Computed values

monoclinic Pd3Ag2Sn in C2/m, #12, Pt substituting for Pd (next to 6 Ag, 4 Pd and 2 Sn), substitution level 1/18 / r2SCAN / density of states within about 0.4 eV of the Fermi level 0.282 states/eV per atom